Relaxed structures from a DFT study of these cases:
- an O vacancy with added H near the interface of amorphous SiO2 on β-Ga2O3(-201)
- an O vacancy near the interface of amorphous SiO2 on β-Ga2O3(-201)

They can include metastable forms and reference structures, such as a clean host or a free molecule. Learned potentials proposed many of the starting structures, and made any amorphous part.

A periodic cell (Ga60HO155Si33, charge +3), relaxed in r2SCAN:
249
Lattice="10.5862 0 0 0.3246 10.5813 0 0 0 27.0751" pbc="T T T"
Ga 4.129 6.806 0.311
Ga 8.03 0.582 0.371
Ga 10.298 2.882 0.633
Ga 1.792 4.752 0.692
O 9.807 1.105 0.866
O 3.539 5.154 0.904
O 5.848 7.153 0.922
O 8.089 9.385 0.91
O 9.011 6.535 1.087
O 2.092 0.324 1.243
O 1.446 3.032 1.168
Ga 6.411 8.822 1.271
O 10.804 8.87 1.288
O 6.991 1.62 1.443
O 3.072 7.978 1.405
O 4.148 2.375 1.494
O 6.332 4.476 1.49
O 5.177 10.093 1.532
O 9.123 3.84 1.619
O 0.884 5.941 1.745
Ga 4.592 4.082 2.228
Ga 0.183 0.074 2.281
Ga 5.351 1.201 2.326
Ga 7.48 3.229 2.305
Ga 9.069 8.438 2.27
Ga 2.505 2.086 2.415
Ga 6.618 6.106 2.354
Ga 1.508 7.54 2.43
Ga 3.551 9.597 2.395
Ga 9.736 5.444 2.548
O 7.229 7.99 2.989
O 1.742 9.304 3.348
O 9.557 10.039 3.282
O 0.821 1.505 3.353
O 5.125 5.67 3.441
O 10.084 7.278 3.437
O 3.517 0.728 3.459
O 5.818 2.869 3.469
O 3.026 3.654 3.455
O 7.998 5.316 3.482
O 6.368 0.122 3.685
O 8.54 2.297 3.715
O 4.534 8.556 3.719
O 0.141 4.396 3.818
O 2.329 6.557 3.849
Ga 8.06 0.6 4.142
Ga 10.257 2.675 4.194
Ga 1.877 4.819 4.221
Ga 6.213 9.041 4.223
Ga 4.068 6.875 4.261
Ga 1.593 9.409 5.215
Ga 3.434 0.936 5.274
Ga 5.625 3.078 5.253
Ga 7.825 5.187 5.301
Ga 10.001 7.295 5.277
O 5.093 1.424 5.917
O 1.058 7.79 5.935
O 3.239 9.861 5.912
O 0.098 0.024 6.021
O 7.288 3.55 5.952
O 9.479 5.667 5.981
O 8.795 8.475 6.032
O 7.921 0.692 6.058
O 2.283 2.129 6.087
O 10.111 2.806 6.099
O 4.487 4.251 6.116
O 1.729 4.928 6.123
O 6.639 6.372 6.082
O 3.899 7.039 6.137
O 6.056 9.145 6.081
Ga 6.141 0.336 7.046
Ga 9.457 10.029 6.997
Ga 0.718 1.552 7.057
Ga 8.348 2.43 7.082
Ga 2.918 3.671 7.07
Ga 10.552 4.535 7.104
Ga 5.089 5.783 7.096
Ga 2.14 6.671 7.098
Ga 7.257 7.892 7.056
Ga 4.279 8.794 7.108
O 7.659 9.639 8.041
O 9.521 1.2 8.121
O 1.148 3.305 8.143
O 5.509 7.557 8.128
O 6.806 1.805 8.206
O 8.985 3.943 8.22
O 3.348 5.444 8.17
O 0.608 6.06 8.179
O 2.751 8.199 8.185
O 4.94 10.331 8.181
O 1.697 0.498 8.34
O 10.418 8.982 8.323
O 3.918 2.639 8.361
O 6.089 4.751 8.419
O 8.245 6.857 8.419
Ga 3.39 0.958 8.845
Ga 9.994 7.267 8.777
Ga 5.623 3.035 8.864
Ga 7.798 5.142 8.897
Ga 1.544 9.393 8.859
Ga 7.526 9.773 9.816
Ga 5.332 7.703 9.938
Ga 9.345 1.389 9.962
Ga 1.03 3.416 9.981
Ga 3.213 5.563 9.998
O 9.146 10.283 10.513
O 0.432 1.801 10.612
O 2.682 3.919 10.627
O 7.005 8.143 10.597
O 3.193 1.165 10.703
O 4.889 6.066 10.665
O 9.899 7.327 10.676
O 1.38 9.459 10.732
O 5.542 3.163 10.761
O 4.296 8.914 10.811
O 10.443 4.592 10.863
O 7.591 5.274 10.873
O 2.134 6.798 10.866
O 8.205 2.48 11.002
O 6.194 0.121 11.116
Ga 8.194 7.041 11.523
Ga 10.289 9.195 11.637
Ga 5.82 4.793 11.684
Ga 0.568 6.166 11.703
Ga 8.929 4.006 11.849
Ga 2.738 8.394 11.79
Ga 4.573 10.575 11.776
Ga 1.472 0.733 11.889
Ga 6.545 2 11.984
Ga 3.601 2.824 11.953
O 8.682 8.642 12.561
Ga 7.405 9.88 12.623
O 10.426 0.164 12.7
O 4.832 1.563 12.726
O 2.995 10.049 12.707
O 4.304 4.444 12.806
O 9.151 5.752 12.84
O 2.012 2.308 12.906
O 0.634 7.854 12.85
O 1.493 5.144 13.019
O 6.89 3.714 13.133
O 3.737 7.295 13.128
O 7.549 0.92 13.275
O 9.744 3.011 13.308
O 6.937 6.823 13.333
Ga 9.307 1.255 13.584
Ga 3.156 5.633 13.603
O 5.812 9.446 13.576
Ga 0.897 3.519 13.718
Ga 5.35 7.644 13.911
Si 8.315 6.295 14.162
H 5.531 10.111 14.228
Si 0.264 7.889 14.458
Si 6.866 3.829 14.811
O 9.318 7.378 14.843
O 0.655 9.364 14.963
O 7.814 5.122 15.139
O 1.265 6.834 15.121
O 0.69 4.119 15.425
O 9.3 0.621 15.491
O 7.513 2.504 15.478
O 5.396 4.04 15.459
O 3.054 5.272 15.59
O 5.032 7.128 15.569
Si 1.371 5.459 15.961
Si 0.477 10.473 16.117
O 1.193 1.119 16.272
Si 8.06 1.318 16.421
O 3.13 2.912 16.364
Si 4.091 4.198 16.399
O 4.027 9.361 16.785
O 6.904 0.312 16.892
Si 4.965 8.017 16.894
O 6.508 8.46 17.177
Si 2.133 2.03 17.293
O 0.899 5.798 17.428
O 0.371 9.629 17.458
O 8.931 1.763 17.674
O 4.405 4.662 17.906
O 3.176 1.104 18.075
O 4.288 7.214 18.12
Si 6.824 9.781 18.059
O 8.109 4.129 18.215
Si 3.864 10.141 18.235
O 1.297 2.897 18.364
O 6.467 6.082 18.827
Si 10.763 6.241 18.823
O 9.145 6.412 18.78
O 5.4 10.1 18.817
Si 8.47 2.716 18.904
Si 4.862 5.913 18.889
Si 0.979 9.235 18.935
O 2.568 9.533 19.013
O 8.063 9.54 19.053
Si 7.9 5.44 19.159
O 0.796 7.664 19.219
O 7.113 2.121 19.554
Si 0.648 3.421 19.784
O 0.565 5.039 19.812
O 9.739 2.798 19.884
O 10.586 10.098 19.895
Si 9.041 9.781 20.343
O 4.292 5.856 20.384
O 7.884 4.932 20.683
Si 6.938 1.518 21.073
O 1.463 3.002 21.079
O 8.103 0.416 21.176
O 5.469 0.872 21.237
O 9.147 8.508 21.328
O 3.31 10.267 21.735
Si 4.386 5.566 22.007
O 7.312 2.7 22.093
Si 7.289 4.316 22.073
Si 4.154 0.778 22.186
O 5.73 4.698 22.214
O 3.563 2.26 22.285
Si 2.354 3.303 22.399
O 3.027 4.77 22.393
O 0.914 8.752 22.569
Si 9.858 8.602 22.799
Si 2.184 9.751 22.855
O 4.519 6.869 22.959
O 8.273 4.87 23.214
O 1.205 0.551 23.353
O 9.292 9.949 23.517
O 9.352 7.288 23.595
O 4.659 0.406 23.672
O 1.441 3.079 23.742
O 3.102 9.165 24.045
Si 8.279 6.187 24.155
O 6.747 6.628 24.254
Si 0.899 1.705 24.415
Si 5.23 7.14 24.43
O 9.902 1.583 24.737
Si 4.436 9.867 24.681
O 5.52 8.704 24.81
Si 8.996 0.211 24.894
O 8.712 5.783 25.645
O 4.29 6.566 25.601
O 7.672 0.678 25.666
O 1.616 1.436 25.865
O 9.954 9.695 25.936
O 4.084 10.533 26.12
O 0.262 7.21 26.332
O 1.839 9.36 26.354
Si 2.261 0.179 26.673
O 0.148 4.622 26.732
Si 0.403 8.766 26.701
Si 9.804 6.03 26.776

A periodic cell (Ga60HO155Si33, charge +1), relaxed in r2SCAN:
249
Lattice="10.5862 0 0 0.3246 10.5813 0 0 0 27.0751" pbc="T T T"
Ga 4.136 6.828 0.32
Ga 8.035 0.581 0.393
Ga 10.3 2.881 0.652
Ga 1.798 4.753 0.699
O 9.819 1.1 0.867
O 3.551 5.156 0.864
O 5.861 7.159 0.924
O 8.089 9.381 0.913
O 1.461 3.021 1.141
O 9.009 6.533 1.088
O 2.102 0.316 1.248
Ga 6.416 8.825 1.327
O 10.806 8.866 1.29
O 6.984 1.624 1.439
O 3.075 7.985 1.408
O 4.153 2.369 1.494
O 6.335 4.466 1.483
O 5.176 10.095 1.545
O 9.116 3.845 1.611
O 0.877 5.957 1.717
Ga 4.595 4.078 2.229
Ga 0.193 0.065 2.293
Ga 7.481 3.224 2.323
Ga 9.076 8.434 2.281
Ga 5.353 1.199 2.352
Ga 2.512 2.083 2.42
Ga 6.623 6.095 2.351
Ga 1.518 7.533 2.444
Ga 3.563 9.592 2.431
Ga 9.737 5.447 2.561
O 7.242 7.981 2.996
O 0.828 1.51 3.338
O 1.748 9.297 3.346
O 9.564 10.033 3.276
O 3.023 3.663 3.428
O 5.123 5.662 3.42
O 10.085 7.269 3.44
O 3.526 0.728 3.47
O 5.818 2.859 3.474
O 7.996 5.302 3.477
O 6.394 0.088 3.664
O 8.559 2.27 3.691
O 4.569 8.528 3.706
O 0.166 4.379 3.78
O 2.353 6.53 3.822
Ga 8.071 0.583 4.168
Ga 10.264 2.672 4.203
Ga 1.888 4.808 4.251
Ga 4.082 6.859 4.282
Ga 6.235 9.025 4.265
Ga 1.579 9.393 5.229
Ga 3.448 0.912 5.305
Ga 5.624 3.058 5.274
Ga 7.811 5.201 5.31
Ga 9.983 7.292 5.298
O 5.121 1.389 5.9
O 7.302 3.541 5.905
O 9.488 5.638 5.943
O 1.065 7.754 5.894
O 3.245 9.821 5.869
O 0.079 0.014 5.992
O 8.764 8.474 6.013
O 7.919 0.678 6.054
O 2.29 2.122 6.074
O 10.12 2.806 6.086
O 4.479 4.237 6.11
O 1.733 4.91 6.128
O 6.623 6.383 6.066
O 3.89 7.011 6.136
O 6.053 9.13 6.097
Ga 0.727 1.531 7.047
Ga 9.429 10.012 7.021
Ga 6.138 0.316 7.11
Ga 8.339 2.435 7.066
Ga 2.923 3.652 7.108
Ga 10.54 4.528 7.125
Ga 5.088 5.767 7.117
Ga 2.126 6.651 7.115
Ga 7.242 7.899 7.109
Ga 4.262 8.774 7.122
O 9.54 1.194 8.059
O 1.153 3.294 8.141
O 5.487 7.519 8.129
O 2.721 8.182 8.146
O 7.647 9.633 8.099
O 4.888 10.32 8.119
O 6.825 1.829 8.162
O 8.971 3.931 8.213
O 3.343 5.413 8.186
O 0.582 6.058 8.154
O 1.706 0.466 8.306
O 10.432 8.944 8.265
O 3.94 2.597 8.364
O 6.102 4.713 8.392
O 8.257 6.818 8.37
Ga 9.979 7.261 8.816
Ga 3.389 0.925 8.902
Ga 5.636 3.004 8.913
Ga 7.79 5.137 8.935
Ga 1.535 9.373 8.871
Ga 9.39 1.348 9.882
Ga 1.042 3.403 9.995
Ga 3.24 5.513 10.038
Ga 5.316 7.647 9.96
Ga 7.466 9.8 9.955
O 9.166 10.275 10.429
O 6.985 8.104 10.543
O 0.452 1.773 10.569
O 2.708 3.859 10.627
O 5.93 0.329 10.721
O 3.134 1.115 10.725
O 4.928 5.983 10.672
O 9.878 7.307 10.68
O 4.197 8.855 10.704
O 1.329 9.41 10.71
O 5.655 3.134 10.775
O 10.455 4.598 10.822
O 2.124 6.747 10.84
O 7.618 5.261 10.874
O 8.364 2.357 11.141
Ga 8.162 7.149 11.608
Ga 0.553 6.162 11.712
Ga 10.231 9.213 11.652
Ga 4.611 10.467 11.748
Ga 8.913 4.097 11.827
Ga 5.85 4.719 11.767
Ga 2.698 8.352 11.788
Ga 1.489 0.69 11.883
Ga 6.429 1.734 11.914
Ga 3.553 2.778 12.019
O 8.695 8.686 12.568
O 10.415 0.196 12.659
O 4.747 1.534 12.736
O 2.954 9.998 12.676
O 4.28 4.393 12.825
O 9.189 5.775 12.838
O 0.701 7.839 12.839
Ga 9.139 1.436 12.854
O 1.956 2.287 12.925
O 1.499 5.128 13.024
O 3.776 7.254 13.079
O 7.49 0.833 13.179
O 6.908 3.758 13.154
O 9.722 3.114 13.276
O 6.963 6.792 13.329
O 5.553 9.518 13.274
Ga 3.171 5.63 13.597
Ga 0.868 3.515 13.741
Ga 5.392 7.751 13.845
H 5.226 10.107 13.977
Ga 7.757 9.617 14.086
Si 8.354 6.281 14.173
Si 0.334 7.882 14.446
Si 6.904 3.819 14.818
O 9.423 7.3 14.863
O 0.687 9.363 14.948
O 1.369 6.853 15.119
O 7.85 5.12 15.167
O 0.714 4.142 15.45
O 7.525 2.49 15.492
O 5.429 4.033 15.485
O 5.031 7.247 15.516
O 9.246 0.486 15.646
O 3.093 5.255 15.618
Si 1.416 5.479 15.963
Si 0.439 10.457 16.114
O 1.165 1.116 16.298
Si 8.065 1.297 16.438
O 3.147 2.887 16.406
Si 4.118 4.17 16.409
O 4.008 9.413 16.84
Si 4.955 8.072 16.873
O 6.834 0.426 17.03
Si 2.098 2.025 17.302
O 6.473 8.504 17.264
O 0.92 5.844 17.426
O 0.47 9.566 17.45
O 8.907 1.807 17.707
O 4.437 4.641 17.924
O 4.264 7.2 18.06
Si 6.782 9.841 18.116
O 3.096 1.113 18.162
O 8.062 4.169 18.229
Si 3.843 10.161 18.296
O 1.265 2.924 18.364
Si 10.767 6.263 18.811
O 9.147 6.44 18.765
Si 8.433 2.754 18.907
Si 4.859 5.932 18.857
O 6.46 6.14 18.851
Si 1.005 9.222 18.942
O 5.365 10.141 18.904
O 2.591 9.501 19.102
O 8.03 9.575 19.109
Si 7.892 5.488 19.154
O 0.796 7.662 19.28
O 7.085 2.179 19.606
Si 0.614 3.444 19.773
O 0.551 5.061 19.808
O 9.698 2.852 19.901
O 10.599 10.109 19.877
Si 9.058 9.823 20.343
O 4.288 5.886 20.362
O 7.893 4.993 20.69
Si 6.981 1.551 21.112
O 1.409 3.035 21.092
O 8.18 0.485 21.188
O 5.546 0.845 21.339
O 9.149 8.556 21.347
O 3.354 10.269 21.749
Si 4.393 5.59 21.975
O 7.337 2.744 22.132
Si 7.305 4.359 22.067
Si 4.17 0.811 22.192
O 3.579 2.296 22.153
O 5.739 4.727 22.203
Si 2.364 3.322 22.361
O 3.037 4.79 22.375
O 0.93 8.768 22.569
Si 9.871 8.642 22.805
Si 2.202 9.767 22.845
O 4.524 6.887 22.939
O 8.287 4.915 23.211
O 1.214 0.574 23.312
O 9.328 9.995 23.53
O 9.357 7.334 23.611
O 4.553 0.54 23.739
O 1.517 3.077 23.746
O 3.096 9.19 24.056
Si 8.29 6.222 24.162
O 6.753 6.648 24.262
Si 0.961 1.705 24.414
Si 5.244 7.192 24.395
O 5.565 8.773 24.661
Si 4.435 9.898 24.677
O 9.969 1.597 24.776
Si 9.037 0.239 24.917
O 8.722 5.8 25.645
O 4.307 6.684 25.596
O 7.713 0.717 25.678
O 1.711 1.403 25.835
O 9.961 9.694 25.943
O 4.122 10.45 26.168
O 0.264 7.21 26.328
O 1.842 9.35 26.356
Si 2.293 0.147 26.691
O 0.149 4.62 26.729
Si 0.407 8.761 26.711
Si 9.812 6.028 26.787

A periodic cell (Ga60HO155Si33, charge +1), relaxed in r2SCAN:
249
Lattice="10.5862 0 0 0.3246 10.5813 0 0 0 27.0751" pbc="T T T"
Ga 4.095 6.82 0.312
Ga 7.989 0.587 0.363
Ga 10.257 2.891 0.634
Ga 1.756 4.757 0.69
O 9.771 1.11 0.842
O 3.505 5.158 0.872
O 5.817 7.166 0.909
O 8.046 9.39 0.892
O 1.409 3.033 1.147
O 8.977 6.556 1.069
O 2.058 0.339 1.225
Ga 6.372 8.834 1.304
O 10.768 8.889 1.265
O 6.937 1.632 1.406
O 3.026 7.993 1.381
O 4.106 2.375 1.478
O 6.29 4.474 1.464
O 5.128 10.105 1.508
O 9.063 3.861 1.573
O 0.829 5.968 1.698
Ga 4.553 4.081 2.219
Ga 0.142 0.078 2.274
Ga 5.311 1.204 2.324
Ga 7.437 3.228 2.293
Ga 6.578 6.103 2.335
Ga 9.031 8.443 2.257
Ga 2.466 2.087 2.41
Ga 1.466 7.547 2.423
Ga 3.517 9.604 2.4
Ga 9.686 5.454 2.539
O 7.196 7.992 2.975
O 0.783 1.509 3.331
O 1.702 9.31 3.328
O 9.518 10.041 3.261
O 5.779 2.863 3.449
O 2.978 3.663 3.42
O 5.075 5.671 3.397
O 10.041 7.282 3.419
O 3.482 0.731 3.454
O 7.953 5.312 3.457
O 6.349 0.098 3.64
O 8.516 2.274 3.66
O 10.697 4.375 3.748
O 4.523 8.543 3.676
O 2.301 6.539 3.797
Ga 8.025 0.593 4.158
Ga 10.216 2.671 4.195
Ga 1.83 4.815 4.212
Ga 4.032 6.873 4.245
Ga 6.19 9.034 4.245
Ga 5.589 3.065 5.248
Ga 1.524 9.422 5.209
Ga 3.402 0.919 5.287
Ga 7.775 5.205 5.292
Ga 9.924 7.313 5.274
O 5.073 1.404 5.884
O 7.265 3.544 5.883
O 9.454 5.65 5.917
O 1.008 7.777 5.868
O 3.19 9.833 5.864
O 0.028 0.029 6.003
O 7.873 0.701 6.047
O 6.581 6.405 6.014
O 8.713 8.499 5.989
O 2.24 2.118 6.075
O 10.072 2.8 6.074
O 4.432 4.252 6.051
O 1.657 4.91 6.086
O 3.838 7.032 6.095
O 6.004 9.153 6.076
Ga 2.066 6.668 7.046
Ga 9.377 10.027 7.023
Ga 6.09 0.339 7.098
Ga 0.665 1.55 7.066
Ga 8.29 2.441 7.073
Ga 2.879 3.66 7.052
Ga 10.497 4.534 7.106
Ga 5.056 5.78 7.059
Ga 7.194 7.908 7.085
Ga 4.22 8.784 7.103
O 9.475 1.203 8.101
O 1.086 3.3 8.143
O 3.266 5.408 8.056
O 5.433 7.536 8.081
O 2.68 8.165 8.148
O 7.603 9.654 8.071
O 4.843 10.343 8.113
O 6.764 1.848 8.174
O 8.94 3.932 8.175
O 0.557 6.066 8.167
O 10.391 8.941 8.249
O 1.659 0.472 8.309
O 3.897 2.642 8.344
O 6.073 4.726 8.329
O 8.232 6.803 8.302
Ga 9.925 7.265 8.815
Ga 3.34 0.968 8.862
Ga 5.59 3.049 8.93
Ga 7.765 5.13 8.907
Ga 1.492 9.374 8.851
Ga 3.106 5.486 9.856
Ga 5.244 7.647 9.928
Ga 7.437 9.766 9.926
Ga 9.322 1.314 9.951
Ga 0.904 3.418 10.008
O 6.963 8.054 10.397
O 9.143 10.211 10.412
O 4.76 5.961 10.474
O 0.403 1.751 10.572
O 2.585 3.886 10.59
O 3.137 1.173 10.694
O 9.804 7.309 10.684
O 4.182 8.909 10.699
O 1.296 9.349 10.698
O 5.592 3.181 10.798
O 7.627 5.157 10.793
O 5.986 0.284 10.851
O 10.29 4.544 10.894
O 2.129 6.6 11.03
O 8.299 2.247 11.299
Ga 7.935 7.02 11.63
Ga 5.783 4.88 11.745
Ga 10.17 9.155 11.654
Ga 4.587 10.543 11.719
Ga 0.312 6.158 11.75
Ga 2.658 8.453 11.783
Ga 1.434 0.756 11.919
Ga 3.561 2.784 11.941
Ga 6.442 1.807 11.985
Ga 8.762 4.057 11.995
O 8.561 8.637 12.488
O 6.33 6.455 12.596
O 10.366 0.151 12.656
O 4.746 1.536 12.74
O 4.179 4.42 12.729
Ga 2.979 5.772 12.727
O 2.969 10.093 12.66
O 0.698 7.881 12.848
O 1.945 2.331 12.888
O 9.001 5.925 12.919
O 1.286 5.166 13.025
Ga 9.089 1.338 13.092
O 3.671 7.406 13.055
O 6.955 3.671 13.164
O 7.409 0.68 13.335
O 9.709 3.051 13.388
Ga 7.187 9.447 13.432
Ga 5.467 7.76 13.632
Ga 0.877 3.522 13.789
Si 8.471 6.519 14.451
Si 0.614 7.875 14.499
O 7.374 7.697 14.592
Si 6.992 3.853 14.832
O 9.831 7.193 15.038
O 0.91 9.388 14.967
O 1.743 6.883 15.08
O 7.925 5.149 15.154
O 4.8 7.287 15.449
O 7.613 2.497 15.48
O 5.531 4.061 15.536
O 0.97 4.167 15.479
H 4.077 6.596 15.482
O 9.32 0.466 15.573
Si 1.626 5.536 15.996
O 3.271 5.323 16.053
Si 0.541 10.487 16.087
O 1.217 1.186 16.25
Si 8.134 1.272 16.386
O 3.321 2.824 16.44
Si 4.266 4.12 16.545
O 6.913 0.334 16.9
Si 4.871 8.065 16.899
O 3.9 9.366 16.903
O 6.402 8.492 17.151
Si 2.161 2.057 17.276
O 0.871 5.971 17.34
O 0.54 9.653 17.459
O 8.933 1.782 17.68
O 4.288 7.082 18.037
Si 6.793 9.807 18.024
O 4.683 4.491 18.079
O 3.051 1.1 18.209
O 8.093 4.189 18.219
O 1.329 2.993 18.306
Si 3.823 10.163 18.34
Si 0.199 6.306 18.765
O 9.165 6.463 18.781
O 5.392 10.146 18.831
Si 8.474 2.761 18.868
Si 4.942 5.881 18.91
O 6.522 6.213 18.918
Si 1.011 9.259 18.96
O 8.024 9.514 19.03
Si 7.933 5.495 19.173
O 2.601 9.5 19.187
O 0.793 7.701 19.274
O 7.12 2.185 19.555
Si 0.666 3.48 19.72
O 0.601 5.094 19.743
O 9.755 2.864 19.843
O 10.559 10.125 19.867
Si 9.017 9.79 20.297
O 4.317 5.905 20.392
O 7.922 4.963 20.697
O 1.47 3.063 21.036
O 8.078 0.425 21.139
Si 6.945 1.558 21.052
O 5.466 0.933 21.242
O 9.13 8.533 21.311
O 3.317 10.309 21.74
Si 4.399 5.592 22
O 7.333 2.721 22.097
Si 7.306 4.339 22.068
Si 4.155 0.824 22.187
O 5.743 4.719 22.214
O 3.544 2.297 22.293
Si 2.337 3.345 22.37
O 3.034 4.803 22.391
O 0.905 8.79 22.551
Si 9.845 8.638 22.773
Si 2.176 9.788 22.837
O 4.524 6.892 22.96
O 8.271 4.895 23.226
O 1.19 0.585 23.331
O 9.279 9.985 23.494
O 9.346 7.324 23.579
O 4.652 0.445 23.674
O 1.41 3.114 23.707
O 3.09 9.198 24.029
Si 8.278 6.222 24.149
O 6.748 6.669 24.25
Si 0.885 1.738 24.395
Si 5.227 7.169 24.429
O 9.89 1.603 24.727
Si 4.422 9.898 24.672
O 5.508 8.738 24.795
Si 8.98 0.233 24.88
O 7.655 0.7 25.648
O 8.707 5.819 25.636
O 4.284 6.598 25.596
O 1.613 1.467 25.836
O 9.922 9.699 25.91
O 4.061 10.555 26.109
O 0.251 7.229 26.315
O 1.806 9.395 26.323
Si 2.237 0.205 26.662
O 10.71 4.632 26.71
Si 0.379 8.785 26.686
Si 9.796 6.048 26.777
